Computed values

r2SCAN meta-GGA gives a Ga atom (neighbours O at 1.82, 1.85, 1.86 and 1.91 Å; nearest metal Ga at 2.76 Å; 1.93 Å from the defect) at an O vacancy (charge +2; the missing O was bonded to 1 In and 2 Ga; nearest metals Ga at 1.9 Å, Ga at 2.2 Å, In at 2.7 Å, Ga at 3.2 Å and Zn at 3.5 Å) in amorphous InGaZnO₄ with a low mass density of 5.24 g cm⁻³ (remark: such values missed their lab check; a learned potential made the glass) a ⁷¹Ga quadrupole coupling C_Q (eQV_zz/h) of 28.8 MHz and a η (EFG) of 0.20.